Calculated properties

amorphous In-Ga oxide (In:Ga = 1:5), In atom (bonded to 4 O and 1 H; to 5 O without the defect; 1.80 Å from the defect) at interstitial H (charge -1; as H on metal; nearest metals Ga at 1.7 Å, In at 1.8 Å, Ga at 2.3 Å, In at 2.8 Å and Ga at 3.6 Å) by HSE06 on r2SCAN geometries (remark: such values missed their lab check, which had only other elements; a learned potential made the glass; usually not the lowest form at this charge) → indium-115 quadrupolar coupling C_Q -253 MHz
a-In-Ga-O (cation ratio In:Ga = 3:1), In atom (neighbours O at 2.09, 2.10, 2.11, 2.14, 2.19 and 2.63 Å; nearest metal In at 3.22 Å; 3.15 Å from the defect) at interstitial H (charge +1; as a hydroxyl; nearest metals Ga at 2.5 Å, In at 2.5 Å, In at 2.6 Å, In at 2.6 Å and In at 3.1 Å) by DFT (r2SCAN) (remark: such values missed their lab check, which had only other elements; a learned potential made the glass) → indium-115 quadrupolar coupling C_Q 174 MHz, EFG asymmetry parameter η 0.23
amorphous In2O3 (a-In2O3), In atom (bonded to 5 O and 1 H; to 6 O without the defect; 2.04 Å from the defect) at an O vacancy holding two H (charge 0; as two H on metals; the missing O was bonded to 4 In; nearest metals In at 2.1 Å, In at 2.2 Å, In at 2.4 Å, In at 2.9 Å and In at 3.9 Å) by DFT (r2SCAN) (remark: such values missed their lab check, which had only other elements; a learned potential made the glass) → indium-115 quadrupolar coupling C_Q -214 MHz, EFG asymmetry parameter η 0.55
a-In–Ga–Zn–O with cation ratio In:Ga:Zn = 4:1:1, In atom (bonded to 6 O; 3.54 Å from the defect) at an O vacancy holding one H (charge +1; as H on metal; the missing O was bonded to 2 In and 1 Ga; nearest metals Ga at 1.7 Å, In at 2.4 Å, In at 2.6 Å, In at 3.3 Å and In at 3.6 Å) by HSE06 on r2SCAN geometries (remark: such values missed their lab check, which had only other elements; a learned potential made the glass) → indium-115 quadrupolar coupling C_Q 95 MHz
a-In-Ga-O (cation ratio In:Ga = 2:1), In atom (neighbours O at 2.09, 2.12, 2.18 and 2.21 Å; H at 1.81 Å; nearest metal Ga at 3.20 Å; 1.81 Å from the defect) at an O vacancy holding two H (charge 0; as two H on metals; the missing O was bonded to 2 In and 2 Ga; nearest metals In at 1.9 Å, Ga at 2.1 Å, In at 2.1 Å, Ga at 2.9 Å and Ga at 3.4 Å) by LAK on r2SCAN geometries (remark: such values missed their lab check, which had only other elements; a learned potential made the glass; includes a lasting rearrangement of the glass) → indium-115 quadrupolar coupling C_Q -167 MHz, EFG asymmetry parameter η 0.54
a-In-Zn-O (cation ratio In:Zn = 2:1), In atom (bonded to 4 O at 2.05 to 2.12 Å), defect-free quenched configuration #8 by DFT (r2SCAN) (remark: such values missed their lab check, which had only other elements; a learned potential made the glass) → indium-115 quadrupolar coupling C_Q 227 MHz, EFG asymmetry parameter η 0.62
a-In–Ga–Zn–O with cation ratio In:Ga:Zn = 2:1:2, In atom (bonded to 6 O at 2.14 to 2.20 Å), defect-free quenched configuration #5 by DFT (r2SCAN) (remark: such values missed their lab check, which had only other elements; a learned potential made the glass) → indium-115 quadrupolar coupling C_Q 29 MHz, EFG asymmetry parameter η 0.66
a-In–Ga–Zn–O with cation ratio In:Ga:Zn = 3:1:1, In atom (bonded to 5 O; to 6 O without the defect; 3.01 Å from the defect) at an O vacancy with one H 3.9 Å away (charge +1; as H on metal; the missing O was bonded to 1 In and 3 Zn; the metals nearest to the vacant site are Zn at 2.0 Å, Zn at 2.1 Å, Zn at 2.4 Å, In at 2.5 Å and In at 3.0 Å) by LAK on r2SCAN geometries (remark: such values missed their lab check, which had only other elements; a learned potential made the glass; the sign means little, as η is near 1) → indium-115 quadrupolar coupling C_Q -232 MHz
a-In–Ga–Zn–O with cation ratio In:Ga:Zn = 10:1:1, In atom (bonded to 5 O at 2.01 to 2.33 Å), defect-free quenched configuration #6 by DFT (r2SCAN) (remark: such values missed their lab check, which had only other elements; a learned potential made the glass) → indium-115 quadrupolar coupling C_Q -440 MHz, EFG asymmetry parameter η 0.70
a-In-Ga-O (cation ratio In:Ga = 1:2), In atom (bonded to 6 O; 3.92 Å from the defect) at interstitial H (charge +1; as a hydroxyl; nearest metals In at 2.5 Å, In at 2.5 Å, In at 2.7 Å, Ga at 2.7 Å and Ga at 2.7 Å) by HSE06 on r2SCAN geometries (remark: such values missed their lab check, which had only other elements; a learned potential made the glass) → indium-115 quadrupolar coupling C_Q 338 MHz
amorphous In-Ga-Zn oxide (In:Ga:Zn = 3:2:1), In atom (bonded to 5 O; to 6 O without the defect; 3.09 Å from the defect) at interstitial H (charge -1; as a hydroxyl; nearest metals Ga at 2.3 Å, Ga at 2.5 Å, In at 2.6 Å, In at 3.1 Å and In at 3.2 Å) by HSE06 on r2SCAN geometries (remark: such values missed their lab check, which had only other elements; a learned potential made the glass; metals trap two of the electrons, and in HSE06 such forms are almost never as stable as charge +1; includes a lasting rearrangement of the glass) → indium-115 quadrupolar coupling C_Q -368 MHz
a-In–Ga–Zn–O with cation ratio In:Ga:Zn = 2:1:3, In atom (bonded to 6 O; to 5 O without the defect; 3.90 Å from the defect) at an O vacancy (charge +2; the missing O was bonded to 3 In and 1 Zn; nearest metals In at 2.3 Å, In at 2.3 Å, In at 2.4 Å, Zn at 2.8 Å and Zn at 3.3 Å) by HSE06 on r2SCAN geometries (remark: such values missed their lab check, which had only other elements; a learned potential made the glass) → indium-115 quadrupolar coupling C_Q -212 MHz
a-In-Zn-O (cation ratio In:Zn = 5:1), In atom (bonded to 6 O at 2.06 to 2.61 Å), defect-free quenched configuration #4 by HSE06 on r2SCAN geometries (remark: such values missed their lab check, which had only other elements; a learned potential made the glass) → indium-115 quadrupolar coupling C_Q 156 MHz
amorphous In-Zn oxide (In:Zn = 1:5), In atom (bonded to 5 O at 2.10 to 2.19 Å), defect-free, quenched sample 4 by DFT (r2SCAN) (remark: such values missed their lab check, which had only other elements; a learned potential made the glass) → indium-115 quadrupolar coupling C_Q 128 MHz, EFG asymmetry parameter η 0.59
amorphous In-Ga-Zn oxide (In:Ga:Zn = 3:1:2), In atom (bonded to 4 O; 3.01 Å from the defect) at an O vacancy with one H 4.4 Å away (charge -1; as H on metal; the missing O was bonded to 3 In; the metals nearest to the vacant site are In at 1.5 Å, In at 2.2 Å, Ga at 2.5 Å, In at 2.7 Å and In at 3.5 Å) by LAK on r2SCAN geometries (remark: such values missed their lab check, which had only other elements; a learned potential made the glass; it may ionize in a larger cell; metals trap two of the electrons, and in HSE06 such forms are almost never as stable as charge +1; includes a lasting rearrangement of the glass) → indium-115 quadrupolar coupling C_Q 238 MHz
a-In-Zn-O (cation ratio In:Zn = 1:1), In atom (bonded to 6 O; 2.59 Å from the defect) at an O vacancy holding two H (charge +2; as one H on metal and a hydroxyl; the missing O was bonded to 2 In and 2 Zn; nearest metals Zn at 1.9 Å, In at 2.1 Å, Zn at 2.6 Å, In at 3.0 Å and In at 3.6 Å) by HSE06 on r2SCAN geometries (remark: such values missed their lab check, which had only other elements; a learned potential made the glass) → indium-115 quadrupolar coupling C_Q -231 MHz
a-In-Ga-O (cation ratio In:Ga = 1:1), In atom (bonded to 6 O at 2.10 to 2.45 Å), defect-free quenched configuration #5 by HSE06 on r2SCAN geometries (remark: such values missed their lab check, which had only other elements; a learned potential made the glass; the sign means little, as η is near 1) → indium-115 quadrupolar coupling C_Q -211 MHz
a-In–Ga–Zn–O with cation ratio In:Ga:Zn = 2:3:1, In atom (bonded to 6 O at 2.13 to 2.29 Å), defect-free quenched configuration #6 by HSE06 on r2SCAN geometries (remark: such values missed their lab check, which had only other elements; a learned potential made the glass) → indium-115 quadrupolar coupling C_Q 101 MHz
a-In-Zn-O (cation ratio In:Zn = 1:2), In atom (bonded to 5 O; to 6 O without the defect; 2.61 Å from the defect) at an O vacancy (charge 0; the missing O was bonded to 2 In and 2 Zn; nearest metals In at 1.7 Å, Zn at 2.1 Å, Zn at 2.4 Å, In at 2.6 Å and Zn at 3.2 Å) by HSE06 on r2SCAN geometries (remark: such values missed their lab check, which had only other elements; a learned potential made the glass; it may ionize in a larger cell) → indium-115 quadrupolar coupling C_Q 298 MHz
a-In–Ga–Zn–O with cation ratio In:Ga:Zn = 1:2:1, In atom (with a share of the trapped electrons; neighbours O at 2.13, 2.19, 2.23, 2.30 and 2.47 Å; nearest metal Zn at 2.66 Å; 2.08 Å from the defect) at an O vacancy (charge 0; the missing O was bonded to 2 In, 1 Ga and 1 Zn; nearest metals Zn at 1.7 Å, In at 2.1 Å, In at 2.1 Å, Ga at 2.5 Å and In at 3.3 Å) by LAK on r2SCAN geometries (remark: such values missed their lab check, which had only other elements; a learned potential made the glass) → indium-115 quadrupolar coupling C_Q -93 MHz, EFG asymmetry parameter η 0.50